Compound, Space group, Case, Method, Remark, Formation energy [eV]
cubic TiSrO3, Pm-3m, "neutral V(O), 40-atom supercell, elemental reference states", MACE-MPA-0 (machine-learned potential), -, 4.84
MgGeN2, P3m1, "neutral O interstitial, under +2% of biaxial strain in the (0001) plane (on the ordered crystal's own axes), 36-atom cell, from the pure elements", DFT (PBE), doubtful: it includes the strain energy of another functional's geometry, 0.02